{"formula": "gas-phase dissociative electron attachment e⁻ + Ag(Me-amd) → Ag + Me-amd⁻", "case": "Me-amd: N,N'-dimethylacetamidinato", "xc": "r2SCAN-D4//ωB97X-D3(BJ)", "remark": "not checked against measurements", "thermochemical threshold Eth(0 K) [eV]": 0.21}
{"formula": "platinum", "sg": "Fm3̄m", "case": "S atom adsorption on the (111) surface, unreconstructed, with the B step (close-packed, with a triangular microfacet), on the vicinal (332) surface with terraces 12.8 Å wide, one S per 8.3 Å of step, with S in the terrace's middle, in an hcp hollow, bonded to 3 Pt of the terrace", "xc": "DFT-PBEsol", "vertical distance above the unrelaxed terrace plane [angstrom]": 1.62, "closest S-Pt contact [angstrom]": 2.25}
{"formula": "zinc-blende boron monophosphide", "sg": "F4̄3m", "case": "Mg_B, charge -1, no free-carrier scattering, 1e20 defects/cm³", "xc": "PBEsol (partly with r2SCAN force constants) + T-matrix and Boltzmann transport", "remark": "the same calculation in r2SCAN missed its lab check on dopants that give free carriers", "average inverse relaxation time for phonon-defect scattering at 1.5 THz [ns⁻¹]": 0.19, "average inverse relaxation time for phonon-defect scattering at 2 THz [ns⁻¹]": 0.68, "average inverse relaxation time for phonon-defect scattering at 3 THz [ns⁻¹]": 8.0, "average inverse relaxation time for phonon-defect scattering at 4 THz [ns⁻¹]": 330, "average inverse relaxation time for phonon-defect scattering at 6 THz [ns⁻¹]": 130, "average inverse relaxation time for phonon-defect scattering at 8 THz [ns⁻¹]": 140}
{"formula": "OH-terminated amorphous SiO₂ (4.1 OH nm⁻²)", "case": "reaction C2H2N3* + H2 → triazole + H* at a full inhibitor layer of 1,2,4-triazole (bound by triazole + OH* → C2H2N3* + H2O; 3.4 per nm²), 1.45 nm² cell", "xc": "r2SCAN+rVV10", "remark": "this method missed its lab check on layers' densities and losses; one patch of a glass that a learned potential made; the slab has a lower form", "ΔE‡ (from the adsorbed state) [eV]": 1.34, "ETS relative to the separated reactants [eV]": 1.24, "adsorbed-product state energy with respect to the isolated reactants [eV]": 0.03, "reaction energy from the separated reactants to the separated products [eV]": 0.73, "desorption energy E_des of the gas-phase product [eV]": 0.70}
{"formula": "substrate-free MoS₂ monolayer with sulfur vacancies on 1/16 of its top-face S sites and adsorbed H₂", "case": "coverage 0.72 per nm², intact", "xc": "r2SCAN+rVV10", "remark": "at best metastable, as a reacted form is lower in r2SCAN+rVV10", "total Bader charge summed over the adsorbate atoms, net of nuclear charge [e]": 0.00, "VL shift upon adsorption [eV]": 0.00}
{"formula": "bare wurtzite ZnO(10-10)", "case": "ligand transfer O* + NbF5 → O-NbF4* + F*, which hands F to a top Zn atom (originally bonded to 3 O), 1.34 nm² cell", "xc": "r2SCAN+rVV10", "remark": "not checked against measurements; a higher saddle may lie on the way", "ΔE‡ relative to the adsorbed state [eV]": 0.59, "transition state energy with respect to the separated reactants [eV]": -2.44, "Ea,rev [eV]": 0.25}
{"formula": "isolated Y⁰–Xe⁰ atom pair", "case": "lowest electronic state found, relative to the separate atoms", "xc": "scalar-relativistic Hartree-Fock", "remark": "not checked against measurements", "E_int at R = 3.75 Å [eV]": 0.235}
{"formula": "Al₀.₆₇Sc₀.₃₃N in the sodium chloride structure with Mg occupying 6.25% of the cation positions and 2.08% of the N positions left vacant to balance the charge", "case": "stress-free, one quasi-random Al29Sc16Mg3N47 cell", "xc": "DFT (LDA)", "remark": "not checked against measurements", "lattice constant a [angstrom]": 4.196}
{"formula": "AlN(0001) with 0.75 ML OH and 0.25 ML H₂O on the top-layer Al atoms", "case": "band of the O-H stretch of weakly hydrogen-bonded OH bonded to Al (the higher in wavenumber of 2 such; one mode per cell), 1.0 nm² cell", "xc": "rev-vdW-DF2", "remark": "the slab has an unscreened polarization field", "average length of the stretching bonds [angstrom]": 0.972}
{"formula": "the gas-phase dissociative ionization e⁻ + HfH(NMe2)3 → HfH(NMe2)2⁺ + NMe2 + 2 e⁻", "xc": "B2GP-PLYP-D3(BJ)//ωB97X-D3(BJ)", "remark": "not checked against measurements", "thermochemical threshold Eth(0 K) [eV]": 10.05}
{"formula": "hydroxylated (111) surface of bixbyite In₂O₃ with 3.4 bridging OH groups per nm², following adsorption of 2.3 HCl per nm²", "case": "reaction HCl(g) → HCl(surface, split or whole), 1.78 nm² cell", "xc": "HSE06//r2SCAN+rVV10", "remark": "not checked against measurements; a rebuilt layer, which a real surface needn't reach", "mean reaction energy between zero coverage and this coverage [eV]": -1.65, "coverage-averaged reaction energy, 1.1 nm⁻² → this coverage [eV]": -1.41}
{"formula": "8-formula-unit anatase TiO₂ supercell with 4 Zr substituted for Ti", "case": "one quasi-random cell, stress-free, space group P21, the ideal anatase cell's axes a ≤ b, single domain at 0 K and fixed strain", "xc": "r2SCAN+rVV10 with PBEsol's Born charges and ε∞", "remark": "this method missed its lab check; functionals disagree on how polar it is; the cell is polar, so this may be a frozen ferroelectric's response", "orientationally averaged static dielectric constant": 39.6, "static dielectric constant along a": 47.4, "static relative permittivity along the b axis": 47.4, "zero-frequency relative permittivity for E ∥ c": 24.0}